Computed values

At the HSE06@PBE level, monoclinic SnPb3Se2Te2(100) [C2/m] (film thickness 14.4 Å) shows an ionization potential of 4.13 eV. At the PBE level, In4AlP2As3 [R3m] shows an elastic constant C44 of 25.75 GPa, a Poisson's ratio (Hill average) of 0.276, a Vickers hardness (empirical estimate) of 4.402 GPa, a longitudinal speed of sound in a polycrystal of 4.459 km/s, a transverse speed of sound in a polycrystal of 2.479 km/s and an elastic Debye temperature of 273.8 K. At the PET-OMat-S (machine-learned potential) level, trigonal ordered Sn0.5Si0.5C(11-20) [P3m1] (film thickness 6.7 Å) shows a surface energy of 1.60 J/m². According to PBE, orthorhombic rhodium germanide [Pnma] has a density of states within about 0.2 eV of the Fermi level of 0.438 states/eV per atom. At the PBE0@PBE level, zinc metagermanate ilmenite shows a theoretical widest gap near the Fermi level of 4.668 eV and a theoretical gap between filled and empty levels of 4.668 eV. At the PBE+D3(BJ) level, a sheet of SrSbSe3 [R-3] (1 layer) shows an electron affinity of 4.64 eV. At the MACE-MPA-0 (machine-learned potential) level, triclinic In5AlAsSb5 [P1] shows a volume of 33.9 Å³ per atom. At the PBE0 level, orthorhombic Na4Mg2Se3S [Fmm2] (remark: doubtful: it includes the strain energy of another functional's geometry) shows an energy of mixing from Na2MgSe2 and Na2MgS2 in the P-4m2 structure of 1.734 meV/atom. At the PBE level, the neutral V_S defect in hexagonal TaPbS2 [P6_3/mmc] (32-atom host supercell, chemical potentials taken from the elemental phases) (remark: doubtful: it includes the strain energy of another functional's geometry) shows a defect formation energy of 2.91 eV. At the AM05 level, the neutral V_Ti defect (site 2 of 2) in orthorhombic ordered TiSi0.75Ge0.25 [Fmmm] (32-atom host supercell) shows a density of states within about 0.4 eV of the Fermi level of 0.696 states/eV per atom. According to HSE06@PBE, orthorhombic rubidium aluminate(010) [Pna2_1] (film thickness 11.9 Å) has an ionization potential of 5.83 eV. At the PBE level, GaAl5AsP5 [Cm] shows a density of 3.575 g/cm³, a mean distance to the nearest neighbour of 2.528 Å, a lattice constant a of 13.31 Å, a lattice constant b of 3.618 Å, a lattice constant c of 8.658 Å and a β of the conventional cell of 104.5 °. At the PBEsol level, the Bi_Ge defect in trigonal GeSi2 [P-3m1] (+1% equibiaxial strain in (0001) ∥ cubic {111}, replacing 1 in every 8) shows a substitution energy of 1.45 eV. According to PBEsol, EuGe2-type calcium disilicide(11-20) [P-3m1] (film thickness 7.8 Å) has a mean distance to the nearest neighbour of 2.622 Å, a distance between the film's outermost nuclei of 6.301 Å and a shortest distance between two atoms of 2.306 Å. At the PBEsol level, rhombohedral MgInAlO4(11-20) [R3m] (film thickness 8.2 Å) shows a surface energy of 1.31 J/m². At the PBE level, orthorhombic HfTiZr2O8 [C222] shows an energy of formation of -3.37 eV per atom. At the PBE level, tetragonal TiPdZn2(110) [P4/mmm] (film thickness 4.2 Å) shows a density of states within about 0.2 eV of the Fermi level of 0.945 states/eV per atom. In experiments on ZrN (Fm-3m), the band gap is 0 eV (NaCl type, a metal, no gap). According to BLYP, cubic zirconium nitride has a theoretical band gap of 0.00 eV. According to PBEsol, tetragonal barium zirconate [I4/mcm] has a lattice constant a of 5.923 Å and a lattice constant c of 8.385 Å. At the r²SCAN level, orthorhombic Ta2MoCN2 [Amm2] shows a volume of 11.4 Å³ per atom. At the PBEsol level, orthorhombic osmium disulfide [Pnnm] (remark: doubtful: the gap is so narrow that the bands may be crossed or inverted) shows a theoretical smallest direct gap of 0.698 eV. Experiment gives the (110) surface of GaAs (F-43m) an electron affinity of 4.07 eV (single crystal, (110) face, photoelectric threshold minus gap). At the PBEsol level, zinc-blende gallium arsenide(110) (film thickness 22.0 Å) shows an electron affinity of 4.17 eV. At the HSE06@PBE level, monoclinic Zn2Cd2TeSe2S [P2] shows a theoretical band gap of 1.42 eV. At the PW91 level, a (010)-oriented slab of ZrSiN2F2 (around 7 Å in thickness, indices relative to the ordered structure's axes) shows a theoretical band gap of 2.75 eV. At the r²SCAN+D4 level, the C_N defect (next to 3 Al and 1 In) in monoclinic In2GaAl3N6 [Cm] (1 of 18 replaced) (remark: doubtful: it includes the strain energy of another functional's geometry) shows a substitution energy of 4.39 eV. At the rev-vdW-DF2 level, the neutral V_Ni defect in orthorhombic NiSnO2Cl2 [Pmm2] (24-atom host supercell) shows a mean outward shift of the defect site's first shell of neighbours of 0.167 Å and a largest shift of a host atom of 0.420 Å. At the HSE06 level, a 2D sheet of Mg2CaCl6 shows an electron affinity of 2.09 eV. According to AM05, a neutral Ga-on-In antisite in InGaBAs3 [P3m1] (24-atom cell) has a density of states within about 0.4 eV of the Fermi level of 0.064 states/eV per atom. In the lab, CrF3 (R-3c) shows an ordered moment of 3 μB (for Cr, 4.2 K). At the PBE0 level, rhombohedral chromium(III) fluoride [R-3c] shows a theoretical widest gap near the Fermi level of 5.353 eV, a theoretical gap between filled and empty levels of 5.353 eV and a largest spin moment on one atom of 2.884 μB. According to PBEsol, ε-indium sulfide(0001) (film thickness 5.9 Å) has a surface energy of 0.34 J/m². Measurements on LaC2 (I4/mmm) find a formation enthalpy of -17 kcal/mol, or -0.246 eV/atom (298 K). According to PBEsol, tetragonal lanthanum dicarbide has an energy of formation of -0.13 eV per atom. According to RPBE, B substituting for Ge in GeSiS4 [I-4] (1 in 5) (remark: doubtful) has a net spin moment of the cell of 0.998 μB.